Simulation summary

With PBEsol, we obtain for HfZr4VN6 (P3m1) (remark: not the ground state; doubtful) a formation enthalpy of -1.8 eV/atom. With RPA@r2SCAN, we obtain for VHf3P4 (P3m1) (remark: doubtful: it includes the strain energy of another functional's geometry) a formation enthalpy of -1.2 eV/atom. With r2SCAN, we obtain for ZnRu3V2 (P4/mmm) a formation enthalpy of -0.4 eV/atom. Calculations on Ca4Cl3FAt4 (I-42m) with mBEEF (remark: doubtful: it includes the strain energy of another functional's geometry) yield a formation enthalpy of -2.4 eV/atom. With MACE-MPA-0 (machine-learned potential), we obtain for Ni2Ag2CaSrSi4 (C222) a formation enthalpy of -0.4 eV/atom. With PET-MAD-S 1.6 (machine-learned potential), we obtain for AlInS2 (C2/c) a formation enthalpy of -1.0 eV/atom. With MACE-MPA-0 (machine-learned potential), we obtain for AlGa4InSb6 (P3m1) a formation enthalpy of -0.1 eV/atom. With MACE-MPA-0 (machine-learned potential), we obtain for antiperovskite SnSr3O (Pm-3m) a formation enthalpy of -1.6 eV/atom. With PET-OMAD-S (machine-learned potential), we obtain for Lu3GeS2 (P-3m1) a formation enthalpy of -1.5 eV/atom. Calculations on β-RuP4 (P-1) with SevenNet-l3i5 (machine-learned potential) yield a formation enthalpy of -0.5 eV/atom. Calculations on Ag5MgSr (I-4m2) with PBEsol yield a formation enthalpy of -0.2 eV/atom. With optB88-vdW, we obtain for Pd3Mg2Sb (P-3m1) a formation enthalpy of -0.6 eV/atom. Calculations on WHf2C3 (P-3m1) with WC (remark: doubtful: it includes the strain energy of another functional's geometry) yield a formation enthalpy of -0.7 eV/atom. With MS-B86bl, we obtain for CdPbSrO2ICl (Cm) a formation enthalpy of -1.5 eV/atom. Calculations on BaZn3Si (I4mm) with PBEsol yield a formation enthalpy of -0.3 eV/atom. Calculations on ZrPd2 (I4/mmm) with PBEsol yield a formation enthalpy of -0.8 eV/atom.